How well do first-principles methods describe PuCoGa5 (P4/mmm)?

Band gap
- calculated, r2SCAN meta-GGA: 0.00 eV
- experiment: 0 eV (HoCoGa5 type, a metal, no gap)